r2SCAN meta-GGA run on (101̄0)-oriented hexagonal Ni₂CuGe₃ surface (P6₃/mcm, hexagonal) finished: surface energy = 1.26 J/m2
GGA-PBEsol run on KGe2(AsO4)3 (R-3), (11-26) surface (remark: perhaps lowered by a distortion) finished: surface energy = 0.72 J/m2